Computed values

HSE06-D3(BJ)//r2SCAN+rVV10 with a ωB97M-V cluster correction gives the etch step (*O)3Ge(OH) + HF(g) → (*O)3GeF + H2O(g) (HF replacing OH; Ge in place of the reacting Si atom) on α-cristobalite SiO2(101) with 4.9 single silanols per nm² (1.63 nm² cell) (remark: not checked against measurements) an adsorption energy before reaction (negative if bound) of -0.59 eV, a reaction energy (from the separated reactants to the separated products) of -0.11 eV, a reaction energy (from the separated reactants to the adsorbed products, before desorption) of -0.78 eV and a desorption energy of the gaseous product of 0.67 eV.
r2SCAN+rVV10 gives the etch step (*Si)3SiH + HCl(g) → (*Si)2SiHCl + *SiH (HCl breaking the Si-Si back bond) on Si(111), with one H on each top Si atom (1.15 nm² cell) (remark: not checked against measurements) an adsorption energy before reaction (negative if bound) of -0.12 eV and a reaction energy (from the separated reactants to the product) of 0.00 eV.
RPBE//r2SCAN+rVV10 predicts that the reaction NH3(g) → NH2* + H* (dissociative adsorption; NH2 goes to the Si atom and H to the Ge atom) at the two atoms of one dimer (bare Si and bare Ge) on unpassivated, adsorbate-free Si(001) surface, 2×1 (periodic surface cell, 2.36 nm²) (remark: not checked against measurements) has an adsorption energy before reaction (negative if bound) of -1.11 eV and a reaction energy (from the separated reactants to the product) of -1.23 eV.
rev-vdW-DF2//r2SCAN+rVV10 gives the etch step *HfBr + HBr(g) → *HfBr-Br + H (on 1 O) (HBr splitting its H-Br bond; once the site has reacted with 1 HBr) on clean monoclinic HfO2(001) surface (1.06 nm^2 surface supercell) (remark: not checked against measurements; the surface is metastable, as it has a lower form) an adsorption energy before reaction (negative if bound) of -0.42 eV and a reaction energy (from the separated reactants to the product) of -0.91 eV.
ωB97M-V//r2SCAN+rVV10 predicts that the reaction O-TiCl3* + H2O → O-TiCl2(OH)* + HCl (co-reactant's ligand exchange; following O-H* + TiCl4 → O-TiCl3* + HCl; the grafted Ti is bonded to one O and one OH of the surface) on anatase TiO2(001) ALD starting surface with 4.7 terminal hydroxyls (OH) per nm² (periodic surface cell, 1.28 nm²) (remark: not checked against measurements) has an adsorption energy before reaction (negative if bound) of -0.99 eV.
ωB97M-V//r2SCAN+rVV10 gives the reaction SiH3Cl(g) → SiH3* + Cl* (dissociative adsorption; SiH3 goes to the C atom and Cl to the Si atom) at two bonded surface atoms (bare Si and bare C) on 4H-SiC (11-20) surface with the remaining sites H-covered (periodic surface cell, 1.07 nm²) (remark: not checked against measurements) an adsorption energy before reaction (negative if bound) of -0.72 eV and a reaction energy (from the separated reactants to the product) of -2.86 eV.
HSE06-D3(BJ)//r2SCAN+rVV10 with a ωB97M-V cluster correction predicts that the reaction N-H* + SiH2(NHtBu)2 → N-SiH(NHtBu)2* + H2 (first ligand exchange) on β-Si3N4(0001) terminated with 6.0 NH2 and 6.0 NH groups per nm² (slab area 1.50 nm² per cell) (remark: not checked against measurements) has an adsorption energy before reaction (negative if bound) of -0.67 eV, a reaction energy (from the separated reactants to the separated products) of -1.18 eV, a reaction energy (from the separated reactants to the adsorbed products, before desorption) of -1.26 eV and a desorption energy of the gaseous product of 0.09 eV.
ωB97M-V//r2SCAN+rVV10 with a CCSD(T) cluster correction gives the reaction Si3H8(g) + H* → SiH3* + Si2H6(g) (exchange with a surface group; the two bonds swap partners) at a surface Ge atom on H-terminated Ge(111) (periodic surface cell, 1.25 nm²) (remark: not checked against measurements) an adsorption energy before reaction (negative if bound) of -0.40 eV, a reaction energy (from the separated reactants to the separated products) of -0.41 eV, a reaction energy (from the separated reactants to the adsorbed products, before desorption) of -0.70 eV and a desorption energy of the gaseous product of 0.30 eV.
r2SCAN+rVV10 gives the reaction GeH4(g) + Cl* → H* + GeH3Cl(g) (exchange with a surface group; the two bonds swap partners) at a surface Si atom on fully strained Si0.75Ge0.25(001)-(2×1) on the Si lattice, Cl-covered, in-plane strain −1.0% (periodic surface cell, 2.36 nm²) (remark: not checked against measurements; one random arrangement of the alloy) an adsorption energy before reaction (negative if bound) of -0.11 eV, a reaction energy (from the separated reactants to the separated products) of 0.25 eV, a reaction energy (from the separated reactants to the adsorbed products, before desorption) of 0.22 eV and a desorption energy of the gaseous product of 0.03 eV.
r2SCAN+rVV10 predicts that the ligand transfer F* + SiCl2(CH3)2 → Cl* + SiFCl(CH3)2, which hands Cl to a top Al atom (originally bonded to 4 F and 2 O) on AlOF in amorphous form (1.39 nm^2 surface supercell) (remark: not checked against measurements; one site of one small amorphous model; the starting site has a lower form) has an adsorption energy before reaction (negative if bound) of -0.82 eV, a reaction energy (from the separated reactants to the separated products) of -0.14 eV, a reaction energy (from the separated reactants to the adsorbed products, before desorption) of -1.28 eV and a desorption energy of the gaseous product of 1.14 eV.